Computed values

r2SCAN+rVV10 run on W(110)/SrF2(111) (fluorite structure) (remark: this method failed a lab check: a work of adhesion's change between two substrates) finished: work of separation = 0.580 J/m2, work of adhesion (capped at twice the metal surface energy) = 0.585 J/m2, contact angle (CA) = 148 degrees
r2SCAN+rVV10 with HSE06 band edges run on Rh(001) on Ca-ended CaZrO3(010) (orthorhombic perovskite structure) finished: Schottky barrier height for electrons = 2.51 eV
r2SCAN+rVV10 run on Fm-3m Pt(100) on Pm-3m CoAl(100), fit 4 finished: work of separation = 5.46 J/m2, shortest distance across the interface = 2.38 angstrom, work function of Pt minus that of CoAl = 1.79 eV
r2SCAN+rVV10 run on MgB2(10-11) (P6/mmm) on a TaO2(110) (P42/mnm) substrate finished: work of separation = 1.85 J/m2, shortest distance across the interface = 1.48 angstrom, work function of MgB2 minus that of TaO2 = 0.164 eV
r2SCAN+rVV10 run on R3m InSe(0001) on Fm-3m ZrO2(111) finished: work of separation = 0.270 J/m2, shortest distance across the interface = 3.19 angstrom, potential step due to the interface dipole = -0.0614 eV
r2SCAN+rVV10 with HSE06 band edges run on In4Se3(010) (Pnnm) deposited on PbZrO3(100) (Pbam) finished: valence band offset ΔEv (positive if lower in PbZrO3) = 2.77 eV, conduction band offset ΔEc (positive if lower in PbZrO3) = -0.136 eV
r2SCAN+rVV10 with HSE06 band edges run on Cs2GeF6(111) (Fm-3m) deposited on CaMg2Sb2(0001) (P-3m1) finished: valence band offset ΔEv (positive if lower in CaMg2Sb2) = -7.22 eV, conduction band offset ΔEc (positive if lower in CaMg2Sb2) = 0.404 eV
r²SCAN run on Ta3SiN4 [Pm-3m] finished: formation energy from the elements = -0.53 eV per atom
r²SCAN run on Zn2SiO4 phase IV finished: ρ_calc = 4.59 g/cm^3, energy relative to competing phases = 45 meV/atom, cohesive energy Ec = 4.93 eV per atom; vs expt.: Zn2SiO4 (willemite, R-3): density = 4 g/cm³ (specific gravity of mineral)
r2SCAN+rVV10 run on Fm-3m Cu(100) on P63mc BeO(10-10) (remark: this method failed a lab check: work of separation) finished: work of separation = 0.881 J/m2
r2SCAN+rVV10 with HSE06 band edges run on WSi2N4 on SiH (remark: this method failed a lab check: barrier for holes) finished: valence band offset ΔEv (positive if lower in WSi2N4) = 0.119 eV
r2SCAN+rVV10 with HSE06 band edges run on Pt2Si(112) (I4/mmm)/GaAs(110) (F-43m) (remark: this method failed a lab check: a barrier's change between two metals on one substrate) finished: Schottky barrier height for electrons = 0.712 eV, Schottky barrier height for holes = 0.593 eV